orthorhombic Cs2Cu2SnTe4 [No. 21] / B1WC / calculated smallest direct gap: 0.867 eV
hexagonal CsNbS2 [No. 187] / DFT-PBEsol (remark: doubtful: the gap is so narrow that the bands may be crossed or inverted) / calculated smallest direct gap: 0.860 eV